According to r²SCAN+rVV10, the (0001) surface of NiGeO3 [R-3] (9.1 Å film) has an ionisation energy of 5.42 eV.
At the HSE level, a Ga2BAs2Sb(100) slab [Imm2] (7.8-Å-thick slab) shows an ionisation energy of 5.44 eV.
At the r²SCAN level, a Cs2PtHgBr6(100) slab [I4/mmm] (15.6-Å-thick slab) shows an ionisation energy of 5.87 eV.
At the HSEsol level, an ultrathin sheet of HfSnPtSe6 [Cm] (thickness of 2 layers) (remark: doubtful) shows an ionisation energy of 6.17 eV.